We ran GGA-PBEsol on SnNi$_2$S$_3$ (P-3m1, no. 164) (remark: doubtful) and found that its net magnetization is 0.04 μB/atom.
We ran HISS+SOC on CsO$_3$Br(11-20) surface (R3m, no. 160) (9.7 Å thick layer) and found that its theoretical direct band gap is 6.836 eV.